| formula | symmetry | method | proportion of κL due to wave-like phonon tunnelling at room temperature (Boltzmann equation, r2SCAN) [%] | κph anisotropy ratio (max/min, 300 K, r2SCAN-BTE) | smallest eigenvalue of the κL tensor at room temperature (r2SCAN-BTE) [W/m-K] | mean relative phonon linewidth at room temperature (BTE, r2SCAN) [%] | average lattice thermal conductivity at room temperature (r2SCAN) [W/m-K] |
|---|---|---|---|---|---|---|---|
| half-Heusler PdSnTi | No. 216 | Boltzmann equation in r2SCAN | 0.49 | 1.00 | 14.55 | 0.57 | 14.55 |